Calculated properties

Q: What does DFT (r2SCAN) give for Zr3Ni3Sb4 (I-43d)?
A: The magnitude of the Ni quadrupole coupling constant is 6.92 MHz, the maximum nickel nuclear quadrupole resonance (NQR) frequency is 3.46 MHz, the V_zz(Sb) is -9.89 ×10²¹ V/m², the Sb-site field-gradient asymmetry parameter is 0.00, the magnitude of the Sb quadrupole coupling constant is 130 MHz and the maximum antimony nuclear quadrupole resonance (NQR) frequency is 38.9 MHz.

Q: What does r²SCAN+rVV10 give for Rb2Cu2CrTe4 (C2/m)?
A: The magnitude of the Cu quadrupole coupling constant is 13.6 MHz, the maximum copper nuclear quadrupole resonance (NQR) frequency is 7.72 MHz, the V_zz(Cr) is 1.28 ×10²¹ V/m², the Cr-site field-gradient asymmetry parameter is 0.34, the magnitude of the Cr quadrupole coupling constant is 4.65 MHz and the maximum chromium nuclear quadrupole resonance (NQR) frequency is 2.37 MHz.

Task: estimate the DFT (r2SCAN) result for Na3Bi2SbS6 (C2/m).
Answer: magnitude of the Sb quadrupole coupling constant 19.6 MHz and maximum antimony nuclear quadrupole resonance (NQR) frequency 5.64 MHz

Q: What does DFT (r2SCAN) give for Pd7GeSb2 (I4/mmm)?
A: The magnitude of the Sb quadrupole coupling constant is 138 MHz and the maximum antimony nuclear quadrupole resonance (NQR) frequency is 41.3 MHz.